ilmenite NiTiO3 (0001) (13.6 Å thin film) was studied in PBE (remark: not the ground state), where its magnetic moment equals 0.40 μB/atom.

When B4C (R-3m) is measured, the formation enthalpy is -17.1 kcal/mol (298 K). Within LAK, B4C (Cm) (remark: doubtful: it includes the strain energy of another functional's geometry) is found to have a formation energy of -0.15 eV/atom.

Al2NP (R3m) was studied in PBE+D3(BJ), where its bulk modulus equals 116 GPa.

Within LDA, a sheet of HfVSe4 (P2/m) (1L) is found to have a work function of 5.53 eV.

Bi substituting for Se (site 6 of 6) in HfZrSnSe6 (P3m1) (1 in 24) was studied in vdW-DF-cx (remark: doubtful: it includes the strain energy of another functional's geometry), where its substitution energy equals 2.57 eV.

Within LDA, an O substitutional on N (O_N) (next to 3 Ge) in ordered Ge1.5Si1.5N4 (R3) (site fraction 1/16) (remark: doubtful: it includes the strain energy of another functional's geometry) is found to have a substitution energy of -0.17 eV.

Within PBE, a Cl substitutional on Se (Cl_Se) (site 4 of 5) in ordered W0.75Mo0.25S0.75Se1.25 (P3m1) (site fraction 1/15) (remark: doubtful: it includes the strain energy of another functional's geometry) is found to have a substitution energy of 1.22 eV.

MgZn3O4 (P-43m) was studied in rigid-ion Morse (force field), where its shear modulus (Hill average) equals 35.85 GPa, its Young's modulus (Hill average) equals 99.26 GPa and its energy of mixing from ZnO and MgO in the F-43m structure equals -0.14 meV/atom.

The (010) surface of BeCd4Se2Te3 (Cm) (8.7 Å film) was studied in PBEsol, where its surface energy equals 0.29 J/m2.

A Si substitutional on Al (Si_Al) in Al2Cu (P-3m1) (site fraction 1/18) was studied in PBE+D3(BJ) (remark: doubtful: it includes the strain energy of another functional's geometry), where its substitution energy equals 0.29 eV.

Within r2SCAN, fluorite-type SrCl2 (1 1 0) (Fm-3m) (17.1 Å thin film) is found to have an ionization potential of 6.46 eV.

A Pb substitutional on Ag (Pb_Ag) in RbAgO (I4/mmm) (site fraction 1/12) was studied in LDA (remark: doubtful: it includes the strain energy of another functional's geometry), where its substitution energy equals 0.40 eV.

Within revPBE, the (111) surface of Na2Te (Fm-3m) (12.3 Å film) is found to have a computed band gap of 2.40 eV.

Within PET-OMAD-S (machine-learned potential), a sheet of TiSnS2Se2 (Pm) (1L) (remark: doubtful: it includes the strain energy of another functional's geometry) is found to have a formation energy of -0.75 eV/atom.

Within PBEsol, AlCu (10-10) (R-3m) (4.8 Å thin film) is found to have a surface energy of 1.19 J/m2.

Within PBE, ordered Mg0.5Cd0.5Se (11-20) (P3m1) (6.5 Å thin film) is found to have an electron affinity of 3.82 eV.